Calculated properties

r2SCAN meta-GGA run on missing O atom with H added, near the boundary of amorphous HfO2 on amorphous In3GaZn2O8, depth in a-HfO2 = 0.1 Å, relative to interface 1 (remark: one site in one model; the defect moves or rebonds away from this site; a lower structure may be missing; the passivant doesn't stay bonded at the defect; binding against interstitial H probably comes from the glass's unlike sites, not an attraction; includes a wider rearrangement of the stack; not checked against measurements) finished: Eb(H) referenced to H interstitial 5.6 Å inside a-HfO2, bound > 0, EF = midgap of a-In3GaZn2O8 = 0.57 eV